wurtzite-type CoO(0001) surface with a bridging OH coverage of 5.7 nm⁻² (model of the native oxide of Co), butanethiol adsorbed, simulation cell cross-section 1.40 nm² by r²SCAN+rVV10 (remark: includes a rearrangement of the surface) -> d(S_ads–Co_surf), shortest 2.34 Å, d(H_ads–O_surf), shortest 2.02 Å, Bader net charge of the adsorbate 0.06 e